Computed values

r2SCAN+rVV10 run on Y₆As₂Te₃Se (space group C2/m, No. 12) finished: enthalpy of formation = -1.79 eV/atom
DFT (r2SCAN) run on Cr-Pt-Ga compound CrPtGa (space group Cm, No. 8) finished: enthalpy of formation = -0.45 eV/atom
DFT (r2SCAN) run on chromium nickel germanide (CrNi₁₅Ge₄) (space group P4/mmm, No. 123) finished: enthalpy of formation = -0.18 eV/atom
r2SCAN+rVV10 run on BaAu2Te2 (space group I41/amd) finished: enthalpy of formation = -0.78 eV/atom
r2SCAN+U+rVV10 run on potassium copper bromide (K₄Cu₃Br₁₀) (space group I4/mmm, No. 139) finished: enthalpy of formation = -1.13 eV/atom
DFT (r2SCAN) run on lithium ruthenium oxide (Li₂RuO₄) (space group P4₁22, No. 91) finished: enthalpy of formation = -1.52 eV/atom
r2SCAN+rVV10 run on Zn₂Rb₂Se₂S (space group C2/m, No. 12) finished: enthalpy of formation = -1.12 eV/atom
DFT (r2SCAN) run on type-I clathrate Na₄Si₂₃ finished: enthalpy of formation = 0.01 eV/atom
r2SCAN+rVV10 run on RaGa2Br8 (space group C2/m) finished: enthalpy of formation = -1.35 eV/atom
r2SCAN+rVV10 run on ZnRb₂PH (space group P2₁/m, No. 11) finished: enthalpy of formation = -0.42 eV/atom
DFT (r2SCAN) run on europium ruthenium oxide (Eu₂Ru₂O₇) (space group Fd3̄m, No. 227) finished: enthalpy of formation = -2.16 eV/atom
r2SCAN+rVV10 run on Na6TlCl8 (space group Fm-3m) finished: enthalpy of formation = -1.88 eV/atom
DFT (r2SCAN) run on Nb-Ni-Ga compound NbNi₄Ga (space group C2/m, No. 12) finished: enthalpy of formation = -0.24 eV/atom
DFT (r2SCAN) run on zinc gallium chromium sulfide (Zn₃Ga₂Cr₁₂S₂₄) (space group I4̄m2, No. 119) finished: enthalpy of formation = -1.04 eV/atom
DFT (r2SCAN) run on Cm₄NiRh₃ (space group Pmm2, No. 25) finished: enthalpy of formation = -0.66 eV/atom
DFT (r2SCAN) run on La-Pd-In-Al compound La₂Pd₄InAl₃ (space group P4̄m2, No. 115) finished: enthalpy of formation = -0.85 eV/atom